DFT results

With r²SCAN+D3(BJ), we obtain for the (112̄0) facet of ZnCuPdCa [R3m] (t_film = 4.3 Å) a surface energy of 1.30 J/m2.